1. PbSn5Se6 (lead tin selenide) (C2/m, No. 12): DFT-LDA (remark: doubtful: it includes the strain energy of another functional's geometry) E_form -0.44 eV/atom
2. SnMoS4 (tin molybdenum sulfide) (Cm, No. 8): mTASK (remark: doubtful: the gap is so narrow that the bands may be inverted) directionally averaged hole effective mass (harmonic mean) 0.791 m_e